## tetragonal Rb5Cl4I (P4/mmm), at 1.5 GPa
HSE06@PBE results
theoretical band gap: 5.08 eV

## trigonal TiNbC (P3m1)
SevenNet-0 (machine-learned potential) results
bulk modulus: 169 GPa